Simulation summary

TaPd6Zn (P4/mmm), neutral C interstitial, 32-atom cell, from the pure elements; HSE06 (remark: doubtful: it includes the strain energy of another functional's geometry); ΔE$_{f}$: 1.7 eV
(001)-oriented Ag1 Ba1 F5 surface (P$\bar{1}$, no. 2), d$_{slab}$ = 7.6 Å; r2SCAN; calculated energy band gap: 2.0 eV
Au1 Bi1 In1 (P6$_{3}$mc, no. 186); HSE06; N(E) within ~0.2 eV of E$_{F}$: 0.418 states/eV per atom
HgZn2Te3 (Pm), neutral Zn vacancy (site 4 of 4), 24-atom cell, from the pure elements; LDA; ΔE$_{f}$: 1.9 eV
MgZnS2 (Pnma), (100) surface, 9.4 Å film; HSE06; calculated energy band gap: 3.4 eV
Cl8 F2 In4 Ti1 V1 (I4/mmm, no. 139); PBEsol; cell volume per atom: 25 Å^3/atom
(10$\bar{1}$1)-oriented Cd1 Co2 F6 surface (P$\bar{3}$1m, no. 162), d$_{slab}$ = 13.2 Å; HSE06; γ$_{surf}$: 0.5 J/m^2
Y5PdCu4 (P4/mmm), neutral Pd vacancy, 40-atom cell, from the pure elements; N12 (remark: doubtful: it includes the strain energy of another functional's geometry); ΔE$_{f}$: 2.3 eV
Au3 Bi2 In2 (C2/m, no. 12); r2SCAN+D3(BJ)+SOC; N(E) within ~0.2 eV of E$_{F}$: 0.357 states/eV per atom
S4 Te1 Zr1, sheet; HSEsol; calculated maximum gap around the Fermi energy: 1.737 eV; calculated HOMO-LUMO energy gap ΔE$_{HL}$: 1.737 eV
Au5Zn2Al2 (C2/m), (001) surface, 10.4 Å film; r2SCAN+SOC; calculated energy band gap: 0.0 eV
NaBaTa2O6 (C2/m), S substituting for O (site 2 of 2), 1 in 18; r2SCAN; unit-cell edge length a: 7.985 angstrom; lattice constant b: 8.356 angstrom; unit cell dimension c: 4.023 angstrom; mean dopant–neighbour distance over the 2 closest atoms: 2.320 angstrom; ΔV/V (per-atom volumes): 3.018 %
ordered HfTaSe$_{3.5}$Te$_{0.5}$ (Pm, no. 6); LDA; N(E) within ~0.4 eV of E$_{F}$: 0.398 states/eV per atom
Cs2KNaAu2As2 (Pm); PBEsol; cell volume per atom: 32 Å^3/atom
Ca3 Cu3 Zn8 (C2/m, no. 12), neutral vacancy on the copper sublattice (V$_\text{Cu}$) (4-fold site), periodic cell with 28 atoms; HSE06; N(E) within ~0.4 eV of E$_{F}$: 0.331 states/eV per atom
(100)-oriented ordered Ba$_{0.5}$Ca$_{0.5}$ surface (P4/nmm, no. 129), d$_{slab}$ = 14.0 Å; HSE12s; work function: 2.5 eV